First-principles data

With DFT (PBEsol), we obtain for CdHfN2 (space group R-3m) a conduction-band effective mass of 0.39 m0.

Calculations on MgTiF6 (space group Fm-3m) with r2SCAN+D3(BJ) (remark: doubtful) yield a conduction-band effective mass of 6.24 m0.

With DFT (PBEsol), we obtain for Na2SeI4 (space group I4/mmm) a conduction-band effective mass of 0.35 m0.

Calculations on Mg6HgSe3Te4 (space group R3m) with r2SCAN meta-GGA yield a conduction-band effective mass of 0.17 m0.

With r2SCAN meta-GGA, we obtain for K2HgSiS2Se2 (space group C2) a conduction-band effective mass of 0.24 m0.

With DFT (PBEsol), we obtain for CsBaF3 (space group R3c) a conduction-band effective mass of 0.48 m0.

Calculations on GaAl6As7 (space group R3m) with r2SCAN meta-GGA yield a conduction-band effective mass of 0.33 m0.

With GAM, we obtain for Li3AsO4 (space group I-42m) a conduction-band effective mass of 0.59 m0.